Simulation summary

PaRbSe₃ (No. 221) by HSE06 with spin-orbit coupling -> minimum direct gap minus fundamental gap from HSE06 with spin-orbit coupling 0.00 eV, spin–orbit lowering of the HSE06 gap E_g 0.33 eV
NaBiSe2 (R-3m) by HSE06 with spin-orbit coupling -> minimum direct gap minus fundamental gap from HSE06 with spin-orbit coupling 0.07 eV, spin–orbit lowering of the HSE06 gap E_g 0.63 eV
AuCsSb (No. 64) by HSE06 with spin-orbit coupling -> minimum direct gap minus fundamental gap from HSE06 with spin-orbit coupling 0.28 eV, spin–orbit lowering of the HSE06 gap E_g 0.01 eV
Bi₂Ge₂As₂Se₃ (No. 164) by HSE06 with spin-orbit coupling -> minimum direct gap minus fundamental gap from HSE06 with spin-orbit coupling 0.09 eV, spin–orbit lowering of the HSE06 gap E_g -0.17 eV
AuCa₂Sb (No. 225) by HSE06 with spin-orbit coupling -> minimum direct gap minus fundamental gap from HSE06 with spin-orbit coupling 0.00 eV, spin–orbit lowering of the HSE06 gap E_g 0.25 eV
ScBiK₂Te₄ (No. 166) by HSE06 with spin-orbit coupling -> minimum direct gap minus fundamental gap from HSE06 with spin-orbit coupling 0.00 eV, spin–orbit lowering of the HSE06 gap E_g 1.08 eV
PbSb₂Te₄ (No. 166) by HSE06 with spin-orbit coupling -> minimum direct gap minus fundamental gap from HSE06 with spin-orbit coupling 0.00 eV, spin–orbit lowering of the HSE06 gap E_g 0.48 eV
Cu₂PbS₂ (No. 139) by HSE06 with spin-orbit coupling -> minimum direct gap minus fundamental gap from HSE06 with spin-orbit coupling 0.29 eV, spin–orbit lowering of the HSE06 gap E_g 0.36 eV
RaNa₂As₂ (No. 139) by HSE06 with spin-orbit coupling -> minimum direct gap minus fundamental gap from HSE06 with spin-orbit coupling 0.12 eV, spin–orbit lowering of the HSE06 gap E_g 0.01 eV
Al₂MgSe₄ (No. 166) by HSE06 with spin-orbit coupling -> minimum direct gap minus fundamental gap from HSE06 with spin-orbit coupling 0.00 eV, spin–orbit lowering of the HSE06 gap E_g 0.14 eV
NaBiS2 (I41/amd) by HSE06 with spin-orbit coupling -> minimum direct gap minus fundamental gap from HSE06 with spin-orbit coupling 0.00 eV, spin–orbit lowering of the HSE06 gap E_g 0.96 eV
rocksalt AgF by HSE06 with spin-orbit coupling -> minimum direct gap minus fundamental gap from HSE06 with spin-orbit coupling 1.61 eV, spin–orbit lowering of the HSE06 gap E_g 0.05 eV
TlKTe₂ (No. 140) by HSE06 with spin-orbit coupling -> minimum direct gap minus fundamental gap from HSE06 with spin-orbit coupling 0.53 eV, spin–orbit lowering of the HSE06 gap E_g 0.17 eV
LiLuOF2 (P21/c) by HSE06 with spin-orbit coupling -> minimum direct gap minus fundamental gap from HSE06 with spin-orbit coupling 0.11 eV, spin–orbit lowering of the HSE06 gap E_g 0.01 eV
RbCdAs (P-6m2) by HSE06 with spin-orbit coupling -> minimum direct gap minus fundamental gap from HSE06 with spin-orbit coupling 0.11 eV, spin–orbit lowering of the HSE06 gap E_g 0.11 eV
Al2AsP (I-42d) by HSE06 with spin-orbit coupling -> minimum direct gap minus fundamental gap from HSE06 with spin-orbit coupling 0.00 eV, spin–orbit lowering of the HSE06 gap E_g 0.06 eV